* Mg2Fe2Se5 in Pbcm: r²SCAN+rVV10 volume 22.3 Å³ per atom